{"compound": "NbWGe2Si2", "space_group": "Cm, #8", "system": "(001) in-plane biaxial strain of -2%", "method": "DFT (PBEsol)", "unit-cell parameter a [Å]": 8.612, "b-axis length [Å]": 3.216, "unit cell dimension c [Å]": 6.643, "density ρ [g/cm3]": 9.276, "average nearest-neighbor distance [Å]": 2.633, "distance from niobium to the closest atom in its first coordination shell [Å]": 2.654}